Calculated properties

At the r²SCAN+rVV10 level, the rubidium lutetium gold bromide Rb2LuAuBr6 (I4/mmm) shows a volume of 34.1 Å³ per atom.